Simulation summary

ωB97X-D3(BJ) gives gaseous CoI (name: cobalt monoiodide) a Hirshfeld charge q(Co) of 0.26 e, a Hirshfeld charge q(I) of -0.26 e, an unpaired spin population on cobalt from Hirshfeld analysis of 1.96 and an unpaired spin population on iodine from Hirshfeld analysis of 0.04.
ωB97X-D3(BJ) predicts that gaseous Co(CO)2⁻ (singlet, anion of: dicarbonylcobalt) (remark: a ground state's spin is unsure) has a Hirshfeld charge q(Co) of -0.25 e and a charge per CO ligand (Hirshfeld) of -0.38 e.
ωB97X-D3(BJ) predicts that gaseous Co(MeCp)(CO)⁺ (quartet, cation of: carbonyl(methylcyclopentadienyl)cobalt) (remark: a ground state's spin is unsure) has a Hirshfeld charge q(Co) of 0.42 e, a net charge on the methylcyclopentadienyl ligand from Hirshfeld population analysis of 0.33 e, a carbonyl ligand Hirshfeld charge q(CO) of 0.25 e, an unpaired spin population on cobalt from Hirshfeld analysis of 2.46, a Hirshfeld ρ$_{spin}$(MeCp) of 0.48 and a Hirshfeld N$_{α}$ − N$_{β}$ for the carbonyl ligand of 0.06.
ωB97X-D3(BJ) gives gaseous CoI(CO)3⁻ (doublet, anion of: tricarbonyliodocobalt) a Hirshfeld charge q(Co) of -0.12 e, a Hirshfeld charge q(I) of -0.47 e, a least positive net Hirshfeld charge on one coordinated CO of -0.15 e, a highest sum of the C and O Hirshfeld charges within one carbonyl ligand of -0.10 e, an unpaired spin population on cobalt from Hirshfeld analysis of 1.04 and an unpaired spin population on iodine from Hirshfeld analysis of 0.06.
ωB97X-D3(BJ) gives gaseous Co(C2H4)⁺ (triplet, cation of: (ethylene)cobalt) a Hirshfeld charge q(Co) of 0.69 e, a total Hirshfeld charge of the C2H4 fragment of 0.31 e, an unpaired spin population on cobalt from Hirshfeld analysis of 2.01 and a Hirshfeld spin population on the ethylene ligand of -0.01.
ωB97X-D3(BJ) predicts that gaseous Co(OMe)⁻ (quartet, anion of: methoxocobalt) has a Hirshfeld charge q(Co) of -0.49 e, a Hirshfeld (stockholder) charge of coordinated methoxide of -0.51 e, an unpaired spin population on cobalt from Hirshfeld analysis of 2.89 and a Hirshfeld spin population on the methoxy ligand of 0.11.
ωB97X-D3(BJ) predicts that gaseous CoCp(C2H4)2 (name: (cyclopentadienyl)bis(ethylene)cobalt) has a Hirshfeld charge q(Co) of 0.09 e, a Hirshfeld fragment charge of Cp of 0.02 e and a Hirshfeld charge on each ethylene ligand of -0.05 e.
ωB97X-D3(BJ) predicts that gaseous Co(CO)(NO)⁺ (doublet, cation of: carbonyl(nitrosyl)cobalt) has a Hirshfeld charge q(Co) of 0.51 e, a carbonyl ligand Hirshfeld charge q(CO) of 0.25 e, a Hirshfeld charge on the nitrosyl ligand of 0.24 e, an unpaired spin population on cobalt from Hirshfeld analysis of 1.87, a Hirshfeld N$_{α}$ − N$_{β}$ for the carbonyl ligand of 0.00 and a Hirshfeld spin population on the nitrosyl ligand of -0.87.
ωB97X-D3(BJ) gives gaseous CoCp(CO)2 (name: dicarbonyl(cyclopentadienyl)cobalt) a Hirshfeld charge q(Co) of 0.00 e, a Hirshfeld fragment charge of Cp of 0.04 e and a charge per CO ligand (Hirshfeld) of -0.02 e.
ωB97X-D3(BJ) predicts that gaseous Co(CO)2(NO)(PH3)⁻ (doublet, anion of: dicarbonyl(nitrosyl)(phosphine)cobalt) has a Hirshfeld charge q(Co) of -0.18 e, a charge per CO ligand (Hirshfeld) of -0.22 e, a Hirshfeld charge on the nitrosyl ligand of -0.36 e, a Hirshfeld charge of the phosphine ligand of -0.01 e, an unpaired spin population on cobalt from Hirshfeld analysis of -0.43 and a Hirshfeld spin density on each carbonyl ligand of 0.04.
ωB97X-D3(BJ) gives gaseous CoCp(CO)(NH3) (name: ammine(carbonyl)(cyclopentadienyl)cobalt) (remark: a ground state's spin is unsure) a Hirshfeld charge q(Co) of 0.09 e, a Hirshfeld fragment charge of Cp of -0.23 e, a carbonyl ligand Hirshfeld charge q(CO) of -0.08 e, a Hirshfeld charge of the ammine ligand of 0.22 e, an unpaired spin population on cobalt from Hirshfeld analysis of 1.86 and an integrated spin density on the cyclopentadienyl moiety (Hirshfeld partitioning) of 0.16.
ωB97X-D3(BJ) predicts that gaseous CoF(CO)2⁺ (quartet, cation of: dicarbonylfluorocobalt) has a Hirshfeld charge q(Co) of 0.64 e, a Hirshfeld charge q(F) of -0.24 e, a charge per CO ligand (Hirshfeld) of 0.30 e, an unpaired spin population on cobalt from Hirshfeld analysis of 2.66, an unpaired spin population on fluorine from Hirshfeld analysis of 0.24 and a Hirshfeld spin density on each carbonyl ligand of 0.05.